Q: What does r2SCAN+rVV10 give for K3AgU2S6 (potassium silver uranium sulfide) in C2/m, no. 12?
A: The electric field gradient V_zz at Ag is 2.87 ×10²¹ V/m² and the EFG asymmetry parameter η at the Ag site is 0.35.

Q: What does r2SCAN give for Mg2Pd3Cu2 intermetallic in C2/m, no. 12?
A: The electric field gradient V_zz at Mg is 0.56 ×10²¹ V/m², the EFG asymmetry parameter η at the Mg site is 0.26, the Mg quadrupolar coupling constant C_Q (absolute value) is 2.70 MHz, the frequency of the uppermost Mg NQR line is 0.799 MHz, the electric field gradient V_zz at Cu is -0.84 ×10²¹ V/m² and the EFG asymmetry parameter η at the Cu site is 0.40.

Task: estimate the r2SCAN+rVV10 result for FrRbS2 in Imm2.
Answer: electric field gradient V_zz at Fr -13.9 ×10²¹ V/m², EFG asymmetry parameter η at the Fr site 0.26, electric field gradient V_zz at Rb 1.80 ×10²¹ V/m², EFG asymmetry parameter η at the Rb site 0.15, Rb quadrupolar coupling constant C_Q (absolute value) 5.81 MHz and frequency of the uppermost Rb NQR line 2.91 MHz

Q: What does r2SCAN+U give for Sr3LaTi2O8 (strontium lanthanum titanium oxide) in P1, no. 1?
A: The electric field gradient V_zz at La is -12.6 ×10²¹ V/m², the EFG asymmetry parameter η at the La site is 0.30, the La quadrupolar coupling constant C_Q (absolute value) is 62.6 MHz and the frequency of the uppermost La NQR line is 13.3 MHz.

Task: estimate the r2SCAN+rVV10 result for Na3Sr3Bi2P (sodium strontium bismuth phosphide) in P-62m, no. 189.
Answer: electric field gradient V_zz at P 0.094 ×10²¹ V/m² and EFG asymmetry parameter η at the P site 0.00

Q: What does r2SCAN give for AgCuGa2Se4 (silver copper gallium selenide) in I-4, no. 82?
A: The electric field gradient V_zz at Ag is 1.71 ×10²¹ V/m², the EFG asymmetry parameter η at the Ag site is 0.00, the electric field gradient V_zz at Cu is 1.86 ×10²¹ V/m², the EFG asymmetry parameter η at the Cu site is 0.00, the Cu quadrupolar coupling constant C_Q (absolute value) is 9.89 MHz and the frequency of the uppermost Cu NQR line is 4.94 MHz.

Task: estimate the r2SCAN result for orthorhombic RbH2AsO4.
Answer: electric field gradient V_zz at Rb 1.83 ×10²¹ V/m², EFG asymmetry parameter η at the Rb site 0.84, Rb quadrupolar coupling constant C_Q (absolute value) 5.92 MHz, frequency of the uppermost Rb NQR line 3.29 MHz, electric field gradient V_zz at H 1.95 ×10²¹ V/m² and EFG asymmetry parameter η at the H site 0.14

Task: estimate the r2SCAN result for Ac2AlN3 (actinium aluminum nitride) in Cmce, no. 64.
Answer: electric field gradient V_zz at Al 0.43 ×10²¹ V/m², EFG asymmetry parameter η at the Al site 0.08, Al quadrupolar coupling constant C_Q (absolute value) 1.53 MHz and frequency of the uppermost Al NQR line 0.458 MHz

Task: estimate the r2SCAN result for Ca2Co17 intermetallic in R-3m, no. 166.
Answer: electric field gradient V_zz at Ca 1.58 ×10²¹ V/m², EFG asymmetry parameter η at the Ca site 0.00, Ca quadrupolar coupling constant C_Q (absolute value) 1.56 MHz and frequency of the uppermost Ca NQR line 0.333 MHz

Q: What does r2SCAN give for Ca2LaNi4In2 intermetallic in C2/m, no. 12?
A: The electric field gradient V_zz at Ca is 1.58 ×10²¹ V/m², the EFG asymmetry parameter η at the Ca site is 1, the Ca quadrupolar coupling constant C_Q (absolute value) is 1.56 MHz, the frequency of the uppermost Ca NQR line is 0.298 MHz, the electric field gradient V_zz at La is -5.64 ×10²¹ V/m² and the EFG asymmetry parameter η at the La site is 0.41.

Q: What does r2SCAN give for CaFe2AsN in Cmcm, no. 63?
A: The electric field gradient V_zz at Ca is 2.11 ×10²¹ V/m², the EFG asymmetry parameter η at the Ca site is 0.16, the Ca quadrupolar coupling constant C_Q (absolute value) is 2.08 MHz, the frequency of the uppermost Ca NQR line is 0.445 MHz, the electric field gradient V_zz at Fe is -2.63 ×10²¹ V/m² and the EFG asymmetry parameter η at the Fe site is 0.62.

Task: estimate the r2SCAN result for Cs3Na2AgF9 (cesium sodium silver fluoride) in P-3m1, no. 164.
Answer: electric field gradient V_zz at Na 0.27 ×10²¹ V/m², EFG asymmetry parameter η at the Na site 0.72, Na quadrupolar coupling constant C_Q (absolute value) 0.689 MHz, frequency of the uppermost Na NQR line 0.373 MHz, electric field gradient V_zz at Ag -13.8 ×10²¹ V/m² and EFG asymmetry parameter η at the Ag site 0.02

Task: estimate the r2SCAN result for Nb3V2W2 intermetallic in C2/m, no. 12.
Answer: electric field gradient V_zz at V 1.34 ×10²¹ V/m², EFG asymmetry parameter η at the V site 0.19, V quadrupolar coupling constant C_Q (absolute value) 1.69 MHz, frequency of the uppermost V NQR line 0.360 MHz, electric field gradient V_zz at W 6.17 ×10²¹ V/m² and EFG asymmetry parameter η at the W site 0.12

Task: estimate the r2SCAN result for SrMgPt2In intermetallic in I-4m2, no. 119.
Answer: electric field gradient V_zz at Sr 6.89 ×10²¹ V/m², EFG asymmetry parameter η at the Sr site 0.00, Sr quadrupolar coupling constant C_Q (absolute value) 50.8 MHz, frequency of the uppermost Sr NQR line 8.47 MHz, electric field gradient V_zz at Mg 0.33 ×10²¹ V/m² and EFG asymmetry parameter η at the Mg site 0.00

Q: What does r2SCAN give for CaNiRuB2 (calcium nickel ruthenium boride) in I-4m2, no. 119?
A: The electric field gradient V_zz at B is 1.23 ×10²¹ V/m², the EFG asymmetry parameter η at the B site is 0.74, the B quadrupolar coupling constant C_Q (absolute value) is 1.21 MHz and the frequency of the uppermost B NQR line is 0.658 MHz.

Task: estimate the r2SCAN+rVV10 result for Bi2Sn5S8 (bismuth tin sulfide) in P-3m1, no. 164.
Answer: electric field gradient V_zz at Bi -0.42 ×10²¹ V/m², EFG asymmetry parameter η at the Bi site 0.00, Bi quadrupolar coupling constant C_Q (absolute value) 4.28 MHz and frequency of the uppermost Bi NQR line 0.713 MHz

Task: estimate the r2SCAN result for PdPtGe2 in Pmn21.
Answer: electric field gradient V_zz at Pd 2.42 ×10²¹ V/m², EFG asymmetry parameter η at the Pd site 0.71, Pd quadrupolar coupling constant C_Q (absolute value) 38.7 MHz and frequency of the uppermost Pd NQR line 10.7 MHz

Q: What does r2SCAN give for Cr3CoP4 (chromium cobalt phosphide) in Pm, no. 6?
A: The electric field gradient V_zz at Co is 1.71 ×10²¹ V/m², the EFG asymmetry parameter η at the Co site is 0.75, the Co quadrupolar coupling constant C_Q (absolute value) is 17.4 MHz and the frequency of the uppermost Co NQR line is 3.49 MHz.

Task: estimate the r2SCAN result for Hf3CoC in Cmcm.
Answer: electric field gradient V_zz at Co -6.52 ×10²¹ V/m², EFG asymmetry parameter η at the Co site 0.86, Co quadrupolar coupling constant C_Q (absolute value) 66.2 MHz, frequency of the uppermost Co NQR line 13.1 MHz, electric field gradient V_zz at C 0.41 ×10²¹ V/m² and EFG asymmetry parameter η at the C site 0.10

Q: What does r2SCAN give for Ba2SrWO6 (barium strontium tungsten oxide) in P21/c, no. 14?
A: The electric field gradient V_zz at Ba is -6.53 ×10²¹ V/m², the EFG asymmetry parameter η at the Ba site is 0.31, the Ba quadrupolar coupling constant C_Q (absolute value) is 37.2 MHz, the frequency of the uppermost Ba NQR line is 18.9 MHz, the electric field gradient V_zz at Sr is -1.90 ×10²¹ V/m² and the EFG asymmetry parameter η at the Sr site is 0.71.

Q: What does r2SCAN give for ScNi6Ge4 (scandium nickel germanide) in P-6m2, no. 187?
A: The electric field gradient V_zz at Sc is -2.08 ×10²¹ V/m², the EFG asymmetry parameter η at the Sc site is 0.00, the Sc quadrupolar coupling constant C_Q (absolute value) is 11.0 MHz and the frequency of the uppermost Sc NQR line is 2.37 MHz.

Q: What does r2SCAN+rVV10 give for Tl2Sc2ZrSe6 (thallium scandium zirconium selenide) in C2/m, no. 12?
A: The electric field gradient V_zz at Tl is -8.30 ×10²¹ V/m², the EFG asymmetry parameter η at the Tl site is 0.04, the electric field gradient V_zz at Sc is -0.41 ×10²¹ V/m², the EFG asymmetry parameter η at the Sc site is 0.36, the Sc quadrupolar coupling constant C_Q (absolute value) is 2.16 MHz and the frequency of the uppermost Sc NQR line is 0.456 MHz.

Q: What does r2SCAN give for Na4Yb2SiP4 in Cc, no. 9?
A: The electric field gradient V_zz at Si is -1.28 ×10²¹ V/m² and the EFG asymmetry parameter η at the Si site is 0.80.

Task: estimate the r2SCAN result for YAu4Al3 in P4/mmm.
Answer: electric field gradient V_zz at Y 0.41 ×10²¹ V/m² and EFG asymmetry parameter η at the Y site 0.00